DFT results

Compound	Case	Theory	Remark	Transition-state destabilisation relative to the clean surface, both energies referenced to the gas (positive = less stable) [eV]
the reaction Cu(dmap)2* → Cu(CH3N(CH3)CH2C(CH3)O)(dmap)* + H* on Al-terminated θ-CuAl2(001) precovered with 21.9 Cu per nm²	1.83 nm² cell, dmap: 1-dimethylamino-2-propoxide	rev-vdW-DF2	this method missed its lab check on clean surfaces' barriers; the layer has a lower arrangement that the search missed; the barrier may be far too high, as the path may not begin at the reactant's lowest pose; the surface itself rearranges; the layer rearranges into a lower form than its reference; the layer is metastable; the clean surface was searched harder than the layer	0.42
reaction IrF* → Ir* + F* on Si-terminated IrSi(011) (axes b < a < c) precovered with 5.1 F per nm²	1.57 nm² cell	optB88-vdW//rev-vdW-DF2	the same calculation in rev-vdW-DF2 missed its lab check on clean surfaces' barriers; the surface itself rearranges; the clean surface's value is doubtful	0.28
bond scission CH3CH2I* → C2H5* + I* on Mo(110) bearing 1.1 coadsorbed toluene per nm²	1.75 nm² cell	r²SCAN+rVV10//rev-vdW-DF2	the same calculation in rev-vdW-DF2 missed its lab check on clean surfaces' barriers; the clean surface's cell may differ in width; further bonds break past the saddle	0.01
the reaction Rh(acac)(CO)2* → Rh(CO)2* + acac* on Rh(211) precovered with 7.9 NH per nm²	1.78 nm² cell, acac: acetylacetonate	rev-vdW-DF2	this method missed its lab check on clean surfaces' barriers; DFT didn't follow the whole path; it binds differently on the clean surface	3.22
elementary step SiHCl3* → SiCl3* + H* on CoSi(100) (Co/Si termination) precovered with 1.9 cyclopentadienyl (Cp) per nm²	1.56 nm² cell	rev-vdW-DF2	this method missed its lab check on clean surfaces' barriers; it binds differently on the clean surface; the clean surface's cell may differ in width; the clean surface's value is doubtful	0.96
reaction AlI3* → AlI2* + I* on Al-terminated Al3Ti(110) precovered with 3.6 CH3CH(CH3)O per nm²	1.4 nm² cell	r²SCAN+rVV10//rev-vdW-DF2	the same calculation in rev-vdW-DF2 missed its lab check on clean surfaces' barriers; the saddle has no imaginary mode on a rigid slab; the layer rearranges into a higher form than its reference, and a lower one may exist; the top lies below the separated reactants or products	1.24
the reaction AlH(CH3)2* → Al(CH3)2* + H* on Al-terminated RuAl(100) precovered with 2.5 acac per nm²	1.61 nm² cell, acac: acetylacetonate	r²SCAN+rVV10//rev-vdW-DF2	the same calculation in rev-vdW-DF2 missed its lab check on clean surfaces' barriers; the barrier may be too high, as the path starts above the reactants' lowest state; the layer rearranges into a higher form than its reference, and a lower one may exist; the clean surface's cell may differ in width	0.82
SiH3CH3(ads) → CH3(ads) + SiH3(ads) on Si-terminated MoSi2(112) (tetragonal phase) precovered with 16.9×10¹⁴ F atoms/cm²	1.24 nm² cell	rev-vdW-DF2	this method missed its lab check on clean surfaces' barriers; the layer has a lower arrangement that the search missed; the surface itself rearranges; the layer rearranges into a higher form than its reference, and a lower one may exist; may include a further rebuilding of the surface; the clean surface was searched harder than the layer; it binds differently on the clean surface	2.35
reaction Ru(C2H5)Cp(CO)2* → Ru(C2H5)(CO)2* + (Cp)* on Ru(10-15) precovered with 8.9 CO per nm²	1.69 nm² cell	RPBE//rev-vdW-DF2	the barrier may be far too high, as the path may not begin at the reactant's lowest pose; DFT didn't follow the whole path; it binds differently on the clean surface; the clean surface's value is doubtful	4.42
reaction Ir(EtCp)(CO)2* + O* → Ir(EtCp)(CO)* + CO2* on Ir(111) precovered with 7.4 O per nm²	1.61 nm² cell	rev-vdW-DF2	this method missed its lab check on clean surfaces' barriers; the clean surface's cell may differ in width; the clean surface's value is doubtful; it binds differently on the clean surface	3.46
surface reaction SiH2I2_ad → SiH2I_ad + I_ad on Si-terminated WSi2(112) (tetragonal phase) in the presence of 6.4 coadsorbed Br per nm²	1.24 nm² cell	r²SCAN+rVV10//rev-vdW-DF2	the same calculation in rev-vdW-DF2 missed its lab check on clean surfaces' barriers; the layer has a lower arrangement that the search missed; the surface itself rearranges; the layer rearranges into a higher form than its reference, and a lower one may exist; it binds differently on the clean surface	1.96
SiH3N(CH3)2* dissociation into SiH2N(CH3)2* and H* on Si-terminated TaSi2(10-12) with 7.9 preadsorbed Br atoms per nm²	1.53 nm² cell	optB88-vdW//rev-vdW-DF2	the same calculation in rev-vdW-DF2 missed its lab check on clean surfaces' barriers; the layer has a lower arrangement that the search missed; the surface itself rearranges; the layer rearranges into a higher form than its reference, and a lower one may exist; may include a further rebuilding of the surface; it binds differently on the clean surface	2.35
reaction Ni(iPr-amd)2* → Ni(CH3CH(CH3)NC(CH2)NCH(CH3)CH3)(iPr-amd)* + H* on Ni/Si-terminated NiSi(111) precovered with 7.8 Ni per nm²	1.54 nm² cell, iPr-amd: N,N'-diisopropylacetamidinate	rev-vdW-DF2	this method missed its lab check on clean surfaces' barriers; the surface itself rearranges; close to its periodic image, so may depend on the cell's size; the clean surface was searched harder than the layer; it binds differently on the clean surface	-1.17
reaction Ti(N(CH3)2)2Cl2* → Ti(CH3NCH2)(N(CH3)2)Cl2* + H* on Si-terminated C54-TiSi2(111) precovered with 8.8 Si per nm²	1.36 nm² cell	r²SCAN+rVV10//rev-vdW-DF2	the same calculation in rev-vdW-DF2 missed its lab check on clean surfaces' barriers; it binds differently on the clean surface	0.61
the reaction N(CH3)2* → CH3NCH2* + H* on Si-terminated Mo3Si(110) precovered with 14.8 N per nm²	1.35 nm² cell	r²SCAN+rVV10//rev-vdW-DF2	the same calculation in rev-vdW-DF2 missed its lab check on clean surfaces' barriers; the layer has a lower arrangement that the search missed; the surface itself rearranges; counts from the reactant's rearranged layer; may include a further rebuilding of the surface	-1.20
H2* → 2 H* on Al/Co-terminated CoAl(110) at 7.7 CH3 nm⁻² precoverage	0.91 nm² cell	optB88-vdW//rev-vdW-DF2	the same calculation in rev-vdW-DF2 missed its lab check on clean surfaces' barriers; the clean surface's value is doubtful; it binds differently on the clean surface	1.18
dissociation step Ni(CO)4(ad) → Ni(CO)3(ad) + CO(ad) on Al/Ni-terminated NiAl(110) precovered with 22.4 × 10¹⁴ Ni atoms/cm²	0.94 nm² cell	RPBE//rev-vdW-DF2	the clean surface was searched harder than the layer; the clean surface's value is doubtful	-0.41